DFT results

When a dilute Sn solute in Zr2AlC MAX phase (P63/mmc) is calculated with r2SCAN, the ΔH_sol(Sn on Al site) at saturation is -0.44 eV and the ΔV per Sn-for-Al substitution is 2.2 Å³.